Within r2SCAN-L, the (110) face of GaInAs2 (space group Pmc21) (10.7 Å film) (remark: doubtful: it includes the strain energy of another functional's geometry) is found to have a surface energy γ of 0.48 J/m^2.
The (11-20) face of MgZn2N2 (space group P-3m1) (9.9 Å film) was studied in PET-OMat-S (machine-learned potential), where its surface energy γ equals 1.34 J/m^2.
The (001) surface of CsHg2GaSe4 (space group I222) (9.1 Å film) was studied in SG4 (remark: doubtful: it includes the strain energy of another functional's geometry), where its surface energy γ equals 0.08 J/m^2.
Within r2SCAN, the (110) face of Y5Te (space group P4/mmm) (10.7 Å film) is found to have a surface energy γ of 0.88 J/m^2.
The (100) face of SrNbIr (space group P4/nmm) (4.5 Å film) was studied in r2SCAN, where its surface energy γ equals 1.26 J/m^2.
The (110) face of Ag2In3Bi (space group Fmm2) (9.9 Å film) was studied in SevenNet-l3i5 (machine-learned potential), where its surface energy γ equals 0.39 J/m^2.
Within HSE06, the (110) face of full-Heusler Ba2AuSb (14.3 Å film) is found to have a surface energy γ of 0.46 J/m^2.
The (10-10) surface of CsIBr2 (space group R-3m) (7.4 Å film) was studied in SevenNet-l3i5 (machine-learned potential), where its surface energy γ equals 0.04 J/m^2.
The (11-20) surface of hexagonal La2O2S (space group P-3m1) (6.0 Å film) was studied in PET-OMat-S (machine-learned potential), where its surface energy γ equals 0.85 J/m^2.
Within r2SCAN+D3(BJ), the (100) face of ScPdAuAg (space group I-4m2) (4.0 Å film) is found to have a surface energy γ of 1.67 J/m^2.
Within vdW-DF2, the (100) face of Ca4Pd2N (space group I4/mmm) (11.7 Å film) (remark: doubtful: it includes the strain energy of another functional's geometry) is found to have a surface energy γ of 0.59 J/m^2.
The (10-11) surface of LaLuO3 (space group R-3) (9.6 Å film) was studied in HSE06, where its surface energy γ equals 1.28 J/m^2.
The (100) face of FeTi2Si2 (space group P4/mbm) (12.0 Å film) was studied in MACE-MPA-0 (machine-learned potential), where its surface energy γ equals 2.50 J/m^2.
The (100) face of CsTaSBr4 (space group C2) (11.3 Å film) was studied in SCAN+rVV10 (remark: doubtful: it includes the strain energy of another functional's geometry), where its surface energy γ equals 0.11 J/m^2.
Within PBEsol, the (100) face of NiCu5 (space group C2/m) (7.5 Å film) is found to have a surface energy γ of 1.95 J/m^2.
The (110) face of Tl5Br4I (space group I4/mmm) (13.3 Å film) was studied in PBEsol, where its surface energy γ equals 0.07 J/m^2.
Within TM, the (111) face of ZrCd3 (space group Pm-3m) (10.0 Å film) (remark: doubtful: it includes the strain energy of another functional's geometry) is found to have a surface energy γ of 1.37 J/m^2.
Within PBEsol, the (110) face of MgRuCoGe (space group F-43m) (14.6 Å film) is found to have a surface energy γ of 1.76 J/m^2.
Within HSE12s+SOC, the (100) surface of Mg2Au3Ag4 (space group C2/m) (8.7 Å film) (remark: doubtful: it includes the strain energy of another functional's geometry) is found to have a surface energy γ of 1.03 J/m^2.
Within MACE-MPA-0 (machine-learned potential), the (11-20) surface of UCuGa (space group P63/mmc) (4.6 Å film) is found to have a surface energy γ of 1.30 J/m^2.
Within r2SCAN, the (100) face of Hf2ZrN (space group Cmmm) (9.6 Å film) is found to have a surface energy γ of 1.89 J/m^2.
The (001) face of Sc2W2C3 (space group C2/m) (15.5 Å film) was studied in HSE06 (remark: doubtful: it includes the strain energy of another functional's geometry), where its surface energy γ equals 2.41 J/m^2.
The (100) face of Ag2SbS3 (space group Imm2) (9.2 Å film) was studied in r2SCAN+SOC (remark: doubtful: the cells may differ in a second way, such as a distortion that only some of them made, so their differences needn't come from the stated change), where its surface energy γ equals 0.18 J/m^2.
The (10-10) face of GdAgSi (space group P-62m) (18.1 Å film) was studied in r2SCAN, where its surface energy γ equals 1.49 J/m^2.
The (100) face of BeZn3Te4 (space group I-42m) (6.0 Å film) was studied in HSE06, where its surface energy γ equals 0.82 J/m^2.
Within HSEsol+SOC, the (001) face of plumbic oxide (PbO2) (space group Pnnm) (8.5 Å film) (remark: doubtful: it includes the strain energy of another functional's geometry) is found to have a surface energy γ of 1.43 J/m^2.
Within PET-OMat-S (machine-learned potential), the (110) face of Ta3MoSi2 (space group Fmm2) (8.7 Å film) is found to have a surface energy γ of 2.38 J/m^2.
Within HSE06, the (311) surface of Ag (space group Fm-3m) (15.9 Å film) (remark: doubtful: it includes the strain energy of another functional's geometry) is found to have a surface energy γ of 0.88 J/m^2. Experiment gives Ag (Fm-3m) a mean surface energy of 1.14 J/m² (crystal-vapour).
The (010) face of Ag2HgGeSSe3 (space group Cm) (8.3 Å film) was studied in r2SCAN, where its surface energy γ equals 0.29 J/m^2.
The (100) surface of Rh2Pt (space group I4/mmm) (4.1 Å film) was studied in r2SCAN, where its surface energy γ equals 2.43 J/m^2.
Within HSE06, the (101) face of MgZr2Ir3 (space group P4/mmm) (12.4 Å film) (remark: doubtful: it includes the strain energy of another functional's geometry) is found to have a surface energy γ of 2.37 J/m^2.
Within PBEsol, the (100) face of Y5SbBi4 (space group I4/m) (9.8 Å film) is found to have a surface energy γ of 0.83 J/m^2.